Simulation summary

At the HSE06 hybrid DFT level, the (11-1) surface of Mg3ZnO4 in Cm (ending in MgZnO2 over Mg2O2, from the bulk band edges) shows an EA of 2.6 eV.

At the r2SCAN meta-GGA level, Sr2VO4Cl(100) surface in Pbcm (Cl-terminated, with Sr beneath, from the bulk band edges) shows an EA of 2.8 eV.

At the r2SCAN meta-GGA level, the (110) surface of Ca3AsN in Pm-3m (ending in half a plane of Ca over CaAsN, from the bulk band edges) (remark: The ionisation energy lies outside the usual range, so it may be wrong) shows an EA of 0.7 eV.

At the HSE06 hybrid DFT level, HoWB4(010) surface in Pbam (B-terminated, with B and Ho beneath, from the bulk band edges) (remark: 4f levels left out) shows an EA of 4.3 eV.

At the HSE06 hybrid DFT level, the (110) surface of Gd11Y5O24 in C2 (ending in GdO2 over O, 2 Y, O, GdO2 and GdO3, from the bulk band edges) shows an EA of 0.6 eV.

At the HSE06 hybrid DFT level, ordered Mg0.5Cd0.5GeP2(101) surface in I-4 (terminated by half a layer of P, with Mg beneath, from the bulk band edges) shows an EA of 3.0 eV.

At the HSE06 hybrid DFT level, the (101) surface of ZrP2S8 in P-4n2 (ending in half a plane of S over S, from the bulk band edges) shows an EA of 4.2 eV.

At the r²SCAN+U level, the (001) surface of Ga2AlVO6 in C2/c (ending in O over 2 O, from the bulk band edges) shows an EA of 4.2 eV.